First-principles data

| Compound | Case | Theory | Remark | Result |
|---|---|---|---|---|
| Mo_6 on clean distorted-cubic TaN(100) | energetically preferred 3D or upright adsorption geometry | DFT (PBEsol) | a soft, vacancy-free slab, unlike the real crystal | smallest Mo-Mo separation within the cluster 2.41 angstrom; d_min(N_surf) 2.02 angstrom; Q_Bader of the cluster 0.48 e; ms of the cluster (Hirshfeld, net) 0.0 μB; E_adh (vs. isolated cluster at its as-adsorbed geometry, positive if bound) 16.38 eV |
| a-In–Ga–Zn–O with cation ratio In:Ga:Zn = 1:1:2 | Ga atom (neighbours O at 1.88, 1.89, 1.91 and 2.00 Å; nearest metal Zn at 2.77 Å; 1.77 Å from the defect) with the most spin in its sphere at an O vacancy (charge +1; the missing O was bonded to 2 In and 1 Ga; nearest metals Ga at 1.8 Å, In at 2.2 Å, In at 2.2 Å, Ga at 3.3 Å and Ga at 3.5 Å) | r2SCAN meta-GGA | not checked against measurements; a learned potential made the glass; it may ionize in a larger cell; this method's Ga and In couplings were 30 to 70% too small in two measured radicals; the isotropic part lacks core polarization; this form is never the stable one in HSE06 | ⁶⁹Ga isotropic HFC constant 725 MHz; ⁶⁹Ga hyperfine tensor principal component with the smallest absolute value 690 MHz; intermediate-magnitude principal value of the ⁶⁹Ga hyperfine tensor 691 MHz; largest-magnitude ⁶⁹Ga A-tensor principal component 792 MHz |
| trivalent silicon center (three Si-Si back bonds) plus added fluorine near the (001) Si/Al2O3 boundary | distance from interface 2 0.6 Å, within Si, underside (001) face adjoining Al2O3 | HISS | one site in one model; shallow levels aren't counted; a lower structure may be missing | Fermi-level-independent charge state within the band gap of Si 0.00 e |
| vacuum-separated Hf0.5Zr0.5O2 (001) slab containing 6 cation planes and constructed from the tetragonal structure (space group P42/nmc) | Miller indices referred to a 3.6 × 3.6 × 5.2 Å cell, alternating Hf and Zr planes, 1 O replaced by NH per 26 Å² cell on each surface | r2SCAN on r2SCAN+rVV10 geometries | not checked against measurements | surface formation energy (mean of both faces, relative to the crystal and free NH3 and H2O at 0 K) 2.10 J m-2; ΔE vs. bulk m-phase (P21/c) and free NH3 and H2O at 0 K 672.9 meV per cation; energy of the uncleaved crystal above the bulk monoclinic phase (space group P21/c) 113.7 meV per cation; substitution energy relative to the clean slab, per O replaced by NH, with NH3 as reactant and H2O as by-product (negative if exothermic) 1.072 eV |
| gaseous SiCl(NHMe) | name: chloro(methylamido)silicon | binary-encounter-Bethe (BEB) theory on Hartree-Fock orbitals with an ωB97M-V threshold | not checked against measurements | total cross section for ionization by electron impact at 70 eV 11.3 Å²; total cross section for ionization by electron impact at 100 eV 10.9 Å²; total cross section for ionization by electron impact at 200 eV 8.40 Å²; total cross section for ionization by electron impact at 500 eV 4.83 Å²; total cross section for ionization by electron impact at 1000 eV 2.90 Å² |
| a 6-atom Pd cluster on Mo(110) | unreacted with the surface | RPBE | the same calculation in r2SCAN+rVV10 missed its lab check | energy of the heaped or upright form less the flat-lying form 1.68 eV |
| (110) facet of NiAl, Al/Ni-terminated, with adsorbed AlF | 0.94 nm² surface supercell | RPBE//rev-vdW-DF2 | not checked against measurements | mean adsorption energy per adsorbate at 1.1 per nm² (negative values mean binding) -1.91 eV; mean adsorption energy per adsorbate at 8.5 per nm² (negative values mean binding) -2.04 eV; mean adsorption energy per adsorbate at 9.6 per nm² (negative values mean binding) -2.00 eV; mean adsorption energy per adsorbate at 10.7 per nm² (negative values mean binding) -1.96 eV |
| w-GaN:Lu with Lu at 16.7% of cation sites | (0001) film, +2% biaxial strain, one Ga40Lu8N48 SQS | DFT-LDA | not checked against measurements | static dielectric constant perpendicular to c at fixed strain 10.82; static relative permittivity εr along c at constant strain 12.75 |